Simulation summary

1. Zr8Pd3Cu (P4/mmm): r2SCAN distance between the nearest zirconium and copper atoms 2.87 Å, distance between the nearest zirconium and palladium atoms 2.90 Å
2. K2YPaS4 (P2/m): r2SCAN+rVV10 distance between the nearest yttrium and sulfur atoms 2.77 Å, distance between the nearest protactinium and sulfur atoms 2.79 Å, distance between the nearest potassium and sulfur atoms 3.14 Å
3. Sc2Co (I4/mmm): r2SCAN distance between the nearest scandium and cobalt atoms 2.71 Å
4. TiSnTe6 (C2/m): r2SCAN+rVV10 distance between the nearest titanium and tin atoms 2.81 Å, distance between nearest tellurium atoms 2.83 Å, distance between the nearest titanium and tellurium atoms 2.83 Å, distance between the nearest tin and tellurium atoms 2.87 Å